Calculated properties

Formula & Symmetry & Case & Functional & Remark & Result \\
\hline
Ni2CuSb & Fm-3m & neutral Cu-on-Ni antisite, 32-atom cell & HSE06 & - & density of electronic states g(E) within roughly 0.4 eV on either side of the Fermi level 0.325 states/eV per atom \\
TaNi & No. 123 & neutral point defect V_{Ta}, supercell of 32 atoms & PBEsol & - & density of electronic states g(E) within roughly 0.4 eV on either side of the Fermi level 0.942 states/eV per atom \\
Ba2Pt6SnGe & C2/m & neutral Ba vacancy, 30-atom cell & PBEsol & - & density of electronic states g(E) within roughly 0.4 eV on either side of the Fermi level 0.340 states/eV per atom \\
LaYIn6 & P4/mmm & Al substituting for In (next to 8 In, 2 La and 2 Y), 1 in 24 & HSE06 & - & density of electronic states g(E) within roughly 0.4 eV on either side of the Fermi level 0.387 states/eV per atom \\
SrLaIr2Ga2 & No. 164 & - & r2SCAN & - & density of electronic states g(E) within roughly 0.4 eV on either side of the Fermi level 0.559 states/eV per atom \\
PtTiNb2S8 & No. 156 & neutral point defect Pt_{S} (site 2 of 8), supercell of 36 atoms & r2SCAN+D3(BJ) & - & density of electronic states g(E) within roughly 0.4 eV on either side of the Fermi level 0.389 states/eV per atom \\
Mn2Pd6Sn & No. 2 & - & r2SCAN & - & density of electronic states g(E) within roughly 0.4 eV on either side of the Fermi level 0.434 states/eV per atom; largest local magnetic moment (spin contribution) 4.088 μ_B \\
CuAu-type NbIr & - & point defect Be_{Ir}, 1 out of 16 & HSE06 & - & density of electronic states g(E) within roughly 0.4 eV on either side of the Fermi level 0.620 states/eV per atom \\
TiAl3-type Pd3In & - & point defect Ca_{Pd} (site 2 of 2), 1 out of 24 & WC & - & density of electronic states g(E) within roughly 0.4 eV on either side of the Fermi level 0.434 states/eV per atom \\
ZrTi2N3 & No. 164 & - & HSE06 & - & density of electronic states g(E) within roughly 0.4 eV on either side of the Fermi level 0.299 states/eV per atom \\
Rh6SnPb & Cmmm & - & MS2 & - & density of electronic states g(E) within roughly 0.4 eV on either side of the Fermi level 1.011 states/eV per atom \\
β-MoB2 & - & point defect Fe_{Mo}, 1 out of 8 & HSE06 & - & density of electronic states g(E) within roughly 0.4 eV on either side of the Fermi level 0.248 states/eV per atom \\
Ti5Ir3 & No. 123 & - & OFR2 & - & density of electronic states g(E) within roughly 0.4 eV on either side of the Fermi level 0.732 states/eV per atom \\
Ca2ZnGa4Al3 & No. 115 & - & BEEF-vdW & - & density of electronic states g(E) within roughly 0.4 eV on either side of the Fermi level 0.240 states/eV per atom \\
Co2AlSiGe & Cm & - & SCAN & - & density of electronic states g(E) within roughly 0.4 eV on either side of the Fermi level 0.347 states/eV per atom \\
Co8Cu & No. 139 & neutral point defect Cu_{Co} (next to 10 Co and 2 Cu), supercell of 27 atoms & r2SCAN & - & density of electronic states g(E) within roughly 0.4 eV on either side of the Fermi level 0.758 states/eV per atom; spin polarization near EF -64.74 %; total spin magnetic moment of the cell 41.82 μ_B; largest local magnetic moment (spin contribution) 1.935 μ_B \\
Cu3SbS4 & Pmn21 & Pb substituting for Cu (site 1 of 2), 1 in 12 & HSEsol & - & density of electronic states g(E) within roughly 0.4 eV on either side of the Fermi level 0.303 states/eV per atom \\
Sr3NbTi2O9 & No. 65 & neutral point defect V_{O} (site 4 of 4), supercell of 30 atoms & BLYP & - & density of electronic states g(E) within roughly 0.4 eV on either side of the Fermi level 0.290 states/eV per atom \\
TiCu2Al & No. 225 & point defect As_{Al}, 1 out of 8 & EV93 & - & density of electronic states g(E) within roughly 0.4 eV on either side of the Fermi level 0.507 states/eV per atom \\
Ga5AlN3As3 & No. 156 & point defect Sn_{Ga} (site 5 of 5), 1 out of 15 & SOGGA11 & - & density of electronic states g(E) within roughly 0.4 eV on either side of the Fermi level 0.171 states/eV per atom \\
Ti3Ta3Si4 & No. 5 & - & r2SCAN+SOC & - & density of electronic states g(E) within roughly 0.4 eV on either side of the Fermi level 0.341 states/eV per atom \\
Hf8C4N3 & No. 12 & neutral point defect V_{Hf} (next to 2 C and 3 N), supercell of 30 atoms & v2-sregTM & - & density of electronic states g(E) within roughly 0.4 eV on either side of the Fermi level 0.222 states/eV per atom \\
MgIr2O6 & P42/mnm & neutral Mg vacancy, 36-atom cell & HSEsol & - & density of electronic states g(E) within roughly 0.4 eV on either side of the Fermi level 0.286 states/eV per atom \\
NbVN2 & No. 187 & point defect C_{N} (next to 6 V), 1 out of 24 & HSE06 & - & density of electronic states g(E) within roughly 0.4 eV on either side of the Fermi level 0.229 states/eV per atom \\
ordered Sn0.5Si1.5GeC & No. 6 & point defect Bi_{Sn} (site 1 of 2), 1 out of 4 & r2SCAN & - & density of electronic states g(E) within roughly 0.4 eV on either side of the Fermi level 0.129 states/eV per atom \\
Rh5Ni2 & No. 139 & neutral point defect Ni_{Rh} (site 1 of 3), supercell of 35 atoms & optPBE-vdW & - & density of electronic states g(E) within roughly 0.4 eV on either side of the Fermi level 1.627 states/eV per atom; spin polarization near EF -5.26 %; total spin magnetic moment of the cell 3.074 μ_B; largest local magnetic moment (spin contribution) 0.269 μ_B \\
WRu2Ni & No. 123 & point defect Au_{Ni}, 1 out of 8 & HSE06 & - & density of electronic states g(E) within roughly 0.4 eV on either side of the Fermi level 0.422 states/eV per atom \\
SrMg6Ga2 & P4/mmm & Cd substituting for Mg (site 1 of 3), 1 in 24 & HSE12s & - & density of electronic states g(E) within roughly 0.4 eV on either side of the Fermi level 0.340 states/eV per atom \\
Ta3CrSe8 & No. 187 & - & PBEsol & not the ground state & density of electronic states g(E) within roughly 0.4 eV on either side of the Fermi level 0.641 states/eV per atom; spin polarization near EF 15.61 %; largest local magnetic moment (spin contribution) 2.854 μ_B \\
WAl5 & No. 182 & point defect Sn_{Al} (site 1 of 3), 1 out of 30 & PBEsol & - & density of electronic states g(E) within roughly 0.4 eV on either side of the Fermi level 0.217 states/eV per atom \\
ScNi2Ag & No. 123 & point defect Lu_{Sc}, 12.5% Lu-doped & HSE06 & doubtful: differences from other cells or methods may come from unequal k-meshes, smearings or other settings & density of electronic states g(E) within roughly 0.4 eV on either side of the Fermi level 0.296 states/eV per atom \\
Fe6AlGaSi4 & P6/mmm & - & r2SCAN & - & density of electronic states g(E) within roughly 0.4 eV on either side of the Fermi level 0.436 states/eV per atom; spin polarization near EF -29.69 %; Hill shear modulus 102.2 GPa; VRH-averaged elastic modulus E 249.8 GPa; elastic stiffness c11 323.4 GPa; elastic stiffness c12 86.79 GPa \\